Mn3 Na1 O12 Ti4 in Im$\bar{3}$, No. 204 by r2SCAN => maximum local magnetic moment 3.72 μB, magnitude of the spin polarisation of the Fermi-level density of states 30 %
Fe1 Ga12 Y4 in Im$\bar{3}$m, No. 229 by r2SCAN => maximum local magnetic moment 2.38 μB, magnetic polarization J 0.07 T, magnitude of the spin polarisation of the Fermi-level density of states 38 %, magnetic energy difference ΔE = E$_{other}$ − E$_{FM}$ (lowest-energy other order) 39 meV per magnetic atom
F5 Na1 V2 in I4mm, No. 107 by r2SCAN+U => maximum local magnetic moment 1.73 μB, magnetic polarization J 0.00 T, magnetic energy difference ΔE = E$_{other}$ − E$_{FM}$ (lowest-energy other order) -362.7 meV per magnetic atom
Lu3Ni2TaO9 in Pna21 by r2SCAN+U => maximum local magnetic moment 1.67 μB, magnetic polarization J 0.00 T, magnetic energy difference ΔE = E$_{other}$ − E$_{FM}$ (lowest-energy other order) -29 meV per magnetic atom
4H-BaSrMn$_2$O$_6$ by r2SCAN+U => maximum local magnetic moment 2.55 μB, magnetic energy difference ΔE = E$_{other}$ − E$_{FM}$ (lowest-energy other order) -63.5 meV per magnetic atom
Zr2FeNiSi2 in P-62m by r2SCAN => maximum local magnetic moment 2.64 μB, magnetic polarization J 0.00 T, magnitude of the spin polarisation of the Fermi-level density of states 0.0 %, magnetic energy difference ΔE = E$_{other}$ − E$_{FM}$ (lowest-energy other order) -12 meV per magnetic atom
ferrous molybdate in P2/c, No. 13 by r2SCAN => maximum local magnetic moment 3.69 μB, magnetic polarization J 0.65 T, magnitude of the spin polarisation of the Fermi-level density of states 100 %, magnetic energy difference ΔE = E$_{other}$ − E$_{FM}$ (lowest-energy other order) 74 meV per magnetic atom
Be4 Fe1 Zn1 in F$\bar{4}$3m, No. 216 by r2SCAN => maximum local magnetic moment 2.41 μB, magnetic polarization J 0.00 T, magnitude of the spin polarisation of the Fermi-level density of states 0.0 %, magnetic energy difference ΔE = E$_{other}$ − E$_{FM}$ (lowest-energy other order) -63.5 meV per magnetic atom